Relaxed structures from a DFT study of cyclo[C(CHCH3)CHCHCHCH] adsorbed on Al-terminated NiAl(100)

They can include metastable forms and reference structures, such as a clean host or a free molecule. Learned potentials proposed many of the starting structures, and made any amorphous part.

A slab (Al48C7H8Ni36), relaxed in rev-vdW-DF2 with the first 48 atoms held:
99
Lattice="10.3862 0 0 -3.9947 9.5872 0 0 0 25" pbc="T T F"
Al 1.997 0.4 6
Al 5.992 1.198 6
Al -0.399 1.997 6
Al 3.595 2.796 6
Al 7.59 3.595 6
Al 1.198 4.394 6
Al 5.193 5.193 6
Al -1.198 5.992 6
Al 2.796 6.791 6
Al 6.791 7.59 6
Al 0.399 8.389 6
Al 4.394 9.188 6
Ni 0 0 7.44
Ni 3.995 0.799 7.44
Ni 7.989 1.598 7.44
Ni 1.598 2.397 7.44
Ni 5.593 3.196 7.44
Ni -0.799 3.995 7.44
Ni 3.196 4.794 7.44
Ni 7.19 5.593 7.44
Ni 0.799 6.392 7.44
Ni 4.794 7.19 7.44
Ni -1.598 7.989 7.44
Ni 2.397 8.788 7.44
Al 1.997 0.4 8.881
Al 5.992 1.198 8.881
Al -0.399 1.997 8.881
Al 3.595 2.796 8.881
Al 7.59 3.595 8.881
Al 1.198 4.394 8.881
Al 5.193 5.193 8.881
Al -1.198 5.992 8.881
Al 2.796 6.791 8.881
Al 6.791 7.59 8.881
Al 0.399 8.389 8.881
Al 4.394 9.188 8.881
Ni 0 0 10.321
Ni 3.995 0.799 10.321
Ni 7.989 1.598 10.321
Ni 1.598 2.397 10.321
Ni 5.593 3.196 10.321
Ni -0.799 3.995 10.321
Ni 3.196 4.794 10.321
Ni 7.19 5.593 10.321
Ni 0.799 6.392 10.321
Ni 4.794 7.19 10.321
Ni -1.598 7.989 10.321
Ni 2.397 8.788 10.321
Al 1.996 0.416 11.745
Al 3.598 2.779 11.741
Al 5.195 5.208 11.743
Al 6.773 7.581 11.723
Al 6.001 1.157 11.803
Al -0.42 2.013 11.754
Al 7.608 3.549 11.764
Al 1.196 4.422 11.772
Al -1.175 6.004 11.755
Al 2.781 6.816 11.807
Al 0.448 8.398 11.807
Al 4.347 9.177 11.808
Ni 5.587 3.183 13.132
Ni -1.597 8.007 13.114
Ni 1.616 2.433 13.222
Ni -0.79 4.079 13.242
Ni 3.223 4.769 13.152
Ni 7.232 5.548 13.162
Ni 6.367 9.579 13.157
Ni 3.962 0.771 13.263
Ni 0.772 6.464 13.344
Ni 4.768 7.218 13.301
Ni 7.957 1.488 13.378
Ni 2.409 8.777 13.519
Al -0.396 2.075 14.486
Al 5.215 5.157 14.539
Al 6.831 7.523 14.47
Al 1.92 0.425 14.589
Al 3.62 2.808 14.586
Al 7.561 3.58 14.574
Al 1.242 4.406 14.613
Al 5.925 1.254 14.668
Al -1.225 5.992 14.704
Al 2.813 6.701 14.667
Al 0.282 8.432 14.825
Al 4.585 9.161 14.866
C -1.598 6.883 16.528
C -0.923 8.3 16.534
C -2.122 9.321 16.503
C 7.316 7.172 16.627
C -3.38 8.536 16.68
C 5.616 9.077 16.788
H 6.585 6.403 16.896
H -0.292 1.631 16.966
H 1.962 0.581 17.2
H 4.998 8.333 17.322
H -1.25 6.234 17.35
C 9.534 0.839 17.506
H -0.327 8.442 17.452
H 8.496 1.191 17.595
H 9.974 0.796 18.518

A slab (Al48C7H8Ni36), relaxed in rev-vdW-DF2 with the first 48 atoms held:
99
Lattice="10.3862 0 0 -3.9947 9.5872 0 0 0 25" pbc="T T F"
Al 1.997 0.4 6
Al 5.992 1.198 6
Al -0.399 1.997 6
Al 3.595 2.796 6
Al 7.59 3.595 6
Al 1.198 4.394 6
Al 5.193 5.193 6
Al -1.198 5.992 6
Al 2.796 6.791 6
Al 6.791 7.59 6
Al 0.399 8.389 6
Al 4.394 9.188 6
Ni 0 0 7.44
Ni 3.995 0.799 7.44
Ni 7.989 1.598 7.44
Ni 1.598 2.397 7.44
Ni 5.593 3.196 7.44
Ni -0.799 3.995 7.44
Ni 3.196 4.794 7.44
Ni 7.19 5.593 7.44
Ni 0.799 6.392 7.44
Ni 4.794 7.19 7.44
Ni -1.598 7.989 7.44
Ni 2.397 8.788 7.44
Al 1.997 0.4 8.881
Al 5.992 1.198 8.881
Al -0.399 1.997 8.881
Al 3.595 2.796 8.881
Al 7.59 3.595 8.881
Al 1.198 4.394 8.881
Al 5.193 5.193 8.881
Al -1.198 5.992 8.881
Al 2.796 6.791 8.881
Al 6.791 7.59 8.881
Al 0.399 8.389 8.881
Al 4.394 9.188 8.881
Ni 0 0 10.321
Ni 3.995 0.799 10.321
Ni 7.989 1.598 10.321
Ni 1.598 2.397 10.321
Ni 5.593 3.196 10.321
Ni -0.799 3.995 10.321
Ni 3.196 4.794 10.321
Ni 7.19 5.593 10.321
Ni 0.799 6.392 10.321
Ni 4.794 7.19 10.321
Ni -1.598 7.989 10.321
Ni 2.397 8.788 10.321
Al 5.983 1.191 11.749
Al -0.395 2.02 11.747
Al 0.394 8.378 11.747
Al 4.372 9.169 11.75
Al 1.99 0.394 11.762
Al 3.602 2.807 11.767
Al 7.612 3.627 11.763
Al 1.215 4.391 11.778
Al 5.201 5.211 11.795
Al -1.198 5.989 11.775
Al 2.808 6.776 11.779
Al 6.773 7.571 11.782
Ni 10.327 0.002 13.138
Ni 7.986 1.608 13.131
Ni 3.986 0.768 13.226
Ni 1.597 2.388 13.229
Ni 5.65 3.204 13.181
Ni 0.812 6.373 13.237
Ni -0.757 4.03 13.313
Ni 7.245 5.618 13.326
Ni 4.744 7.204 13.328
Ni -1.617 7.976 13.267
Ni 2.379 8.761 13.251
Ni 3.209 4.808 13.365
Al 3.663 2.741 14.55
Al 1.925 0.415 14.589
Al 6.024 1.217 14.571
Al -0.438 1.955 14.567
Al 7.619 3.563 14.616
Al 5.245 5.176 14.629
Al 6.758 7.652 14.631
Al 0.38 8.421 14.562
Al 4.37 9.242 14.609
Al 1.236 4.294 14.675
Al -1.134 6.022 14.687
Al 2.734 6.795 14.697
C -0.397 6.367 16.732
C 1.173 4.35 16.809
C 0.923 5.755 16.84
C 1.934 6.801 16.794
C -0.162 7.818 16.849
C 1.201 8.064 16.901
H 0.273 3.758 17.036
H -0.944 8.56 17.009
H 1.664 9.037 17.064
H 3.333 4.334 17.168
H 2.554 2.747 17.306
H -1.232 5.914 17.28
H 2.896 6.677 17.303
C 2.418 3.822 17.504
H 2.345 3.952 18.599

A slab (Al48C7H8Ni36), relaxed in rev-vdW-DF2 with the first 48 atoms held:
99
Lattice="10.3862 0 0 -3.9947 9.5872 0 0 0 25" pbc="T T F"
Al 1.997 0.4 6
Al 5.992 1.198 6
Al -0.399 1.997 6
Al 3.595 2.796 6
Al 7.59 3.595 6
Al 1.198 4.394 6
Al 5.193 5.193 6
Al -1.198 5.992 6
Al 2.796 6.791 6
Al 6.791 7.59 6
Al 0.399 8.389 6
Al 4.394 9.188 6
Ni 0 0 7.44
Ni 3.995 0.799 7.44
Ni 7.989 1.598 7.44
Ni 1.598 2.397 7.44
Ni 5.593 3.196 7.44
Ni -0.799 3.995 7.44
Ni 3.196 4.794 7.44
Ni 7.19 5.593 7.44
Ni 0.799 6.392 7.44
Ni 4.794 7.19 7.44
Ni -1.598 7.989 7.44
Ni 2.397 8.788 7.44
Al 1.997 0.4 8.881
Al 5.992 1.198 8.881
Al -0.399 1.997 8.881
Al 3.595 2.796 8.881
Al 7.59 3.595 8.881
Al 1.198 4.394 8.881
Al 5.193 5.193 8.881
Al -1.198 5.992 8.881
Al 2.796 6.791 8.881
Al 6.791 7.59 8.881
Al 0.399 8.389 8.881
Al 4.394 9.188 8.881
Ni 0 0 10.321
Ni 3.995 0.799 10.321
Ni 7.989 1.598 10.321
Ni 1.598 2.397 10.321
Ni 5.593 3.196 10.321
Ni -0.799 3.995 10.321
Ni 3.196 4.794 10.321
Ni 7.19 5.593 10.321
Ni 0.799 6.392 10.321
Ni 4.794 7.19 10.321
Ni -1.598 7.989 10.321
Ni 2.397 8.788 10.321
Al 2.023 0.391 11.716
Al -0.42 2.006 11.737
Al 1.186 4.401 11.733
Al 5.993 1.212 11.808
Al 3.6 2.799 11.761
Al 7.521 3.588 11.791
Al 5.177 5.189 11.81
Al -1.202 5.972 11.762
Al 2.844 6.792 11.783
Al 6.793 7.568 11.763
Al 0.439 8.423 11.767
Al 4.39 9.188 11.766
Ni 0.027 0.004 13.112
Ni 1.586 2.379 13.132
Ni 0.862 6.431 13.134
Ni -0.898 3.964 13.223
Ni -1.571 7.959 13.177
Ni 3.982 0.856 13.29
Ni 8.035 1.564 13.269
Ni 3.146 4.714 13.291
Ni 7.166 5.608 13.294
Ni 4.859 7.277 13.305
Ni 2.525 8.792 13.341
Ni 5.384 3.201 13.41
Al 1.992 0.328 14.486
Al 1.104 4.446 14.49
Al 6 1.198 14.618
Al -0.347 2.039 14.594
Al 7.497 3.574 14.593
Al 5.138 5.244 14.635
Al -1.15 5.995 14.586
Al 2.829 6.757 14.614
Al 0.44 8.378 14.555
Al 6.854 7.594 14.706
Al 3.354 2.724 14.835
Al 4.525 9.254 14.802
C 9.647 0.008 16.532
C -0.02 1.408 16.49
C 6.818 8.546 16.544
C 1.447 1.161 16.671
C -2.321 9.371 16.668
C 2.513 2.209 16.764
H -1.356 8.926 16.925
H 2.038 3.156 17.081
H -0.404 2.152 17.207
H 4.253 0.996 17.336
H 6.729 7.799 17.35
H 5.04 9.505 17.446
C 3.656 1.842 17.719
H 4.348 2.688 17.845
H 3.281 1.553 18.717

A slab (Al48C7H8Ni36), relaxed in rev-vdW-DF2 with the first 48 atoms held:
99
Lattice="10.3862 0 0 -3.9947 9.5872 0 0 0 25" pbc="T T F"
Al 1.997 0.4 6
Al 5.992 1.198 6
Al -0.399 1.997 6
Al 3.595 2.796 6
Al 7.59 3.595 6
Al 1.198 4.394 6
Al 5.193 5.193 6
Al -1.198 5.992 6
Al 2.796 6.791 6
Al 6.791 7.59 6
Al 0.399 8.389 6
Al 4.394 9.188 6
Ni 0 0 7.44
Ni 3.995 0.799 7.44
Ni 7.989 1.598 7.44
Ni 1.598 2.397 7.44
Ni 5.593 3.196 7.44
Ni -0.799 3.995 7.44
Ni 3.196 4.794 7.44
Ni 7.19 5.593 7.44
Ni 0.799 6.392 7.44
Ni 4.794 7.19 7.44
Ni -1.598 7.989 7.44
Ni 2.397 8.788 7.44
Al 1.997 0.4 8.881
Al 5.992 1.198 8.881
Al -0.399 1.997 8.881
Al 3.595 2.796 8.881
Al 7.59 3.595 8.881
Al 1.198 4.394 8.881
Al 5.193 5.193 8.881
Al -1.198 5.992 8.881
Al 2.796 6.791 8.881
Al 6.791 7.59 8.881
Al 0.399 8.389 8.881
Al 4.394 9.188 8.881
Ni 0 0 10.321
Ni 3.995 0.799 10.321
Ni 7.989 1.598 10.321
Ni 1.598 2.397 10.321
Ni 5.593 3.196 10.321
Ni -0.799 3.995 10.321
Ni 3.196 4.794 10.321
Ni 7.19 5.593 10.321
Ni 0.799 6.392 10.321
Ni 4.794 7.19 10.321
Ni -1.598 7.989 10.321
Ni 2.397 8.788 10.321
Al 1.189 4.376 11.75
Al 2.809 6.809 11.748
Al 2.008 0.392 11.777
Al 5.981 1.197 11.791
Al -0.414 2.008 11.77
Al 3.59 2.772 11.76
Al 7.586 3.601 11.782
Al 5.212 5.199 11.756
Al -1.198 5.992 11.783
Al 6.806 7.589 11.771
Al 0.4 8.395 11.787
Al 4.377 9.195 11.768
Ni 10.374 0.008 13.142
Ni 3.203 4.787 13.127
Ni 1.574 2.353 13.231
Ni 5.545 3.216 13.228
Ni 0.849 6.363 13.176
Ni 4.832 7.215 13.21
Ni 3.956 0.787 13.316
Ni 8.001 1.582 13.293
Ni -0.79 3.984 13.283
Ni 7.193 5.637 13.291
Ni -1.624 8.014 13.292
Ni 2.407 8.793 13.298
Al 5.977 1.229 14.627
Al 3.559 2.832 14.601
Al 7.554 3.614 14.576
Al 1.246 4.388 14.574
Al 5.154 5.211 14.592
Al -1.143 5.995 14.609
Al 2.827 6.747 14.565
Al 0.415 8.34 14.618
Al 1.971 0.404 14.749
Al -0.396 2.007 14.694
Al 6.787 7.593 14.74
Al 4.394 9.157 14.678
C 0.971 0.275 16.527
C 6.517 8.541 16.525
C -0.066 1.427 16.639
C 5.045 9.008 16.615
C 9.037 0.828 17.084
H 0.284 2.293 17.217
H 4.377 8.332 17.169
H 1.667 0.285 17.384
H 6.794 7.904 17.382
C 7.985 1.454 17.685
H 8.783 3.472 17.693
H 7.015 3.382 17.874
H 7.116 0.841 17.953
C 7.965 2.884 18.136
H 8.06 2.965 19.234
